InScGaY2N5 [Cm]
functional: AK13
electron effective mass m*: 0.48 m₀